First-principles data

| Crystal | Symmetry | Case | Functional | Remark | Isotropic HFCC of ²⁹Si [MHz] | Anisotropic ²⁹Si hyperfine constant b (A∥ = a + 2b) [MHz] |
|---|---|---|---|---|---|---|
| diamond cubic Si | Fd-3m, No. 227 | Al<sub>Si</sub>–Cr<sub>i</sub> center, charge 0, spin 5/2, about C3v symmetry, nucleus: Si with 4 Si at 2.36 Å, 4.53 Å from the atom with the most spin, mean of 3 alike | r2SCAN on HSE06 geometries | the isotropic part lacks core polarization | -3.42 | -0.16 |